Calculated properties

With transition-state theory on ωB97M-V//r2SCAN+rVV10 (no better than guessing on published processes), we obtain for the initial uptake of B2H6 with no inhibitor on Si(110), with one H on each top Si atom versus amorphous SiO2 with 4.1 OH per nm² (p_precursor = 10 Pa) (remark: r2SCAN+rVV10 missed its lab check on sticking probabilities; first steps on ideal surfaces, not a film's selectivity; one patch of a glass that a learned potential made; the slab has a lower form; this approach missed its lab check on selectivity; uptake on H-terminated Si(110) may be too low) a log10 of the uptake rate on H-terminated Si(110) over that on SiO2 (400 °C) of -8.3, a log10 of the uptake rate on H-terminated Si(110) over that on SiO2 (500 °C) of -7.1 and a log10 of the uptake rate on H-terminated Si(110) over that on SiO2 (600 °C) of -6.2.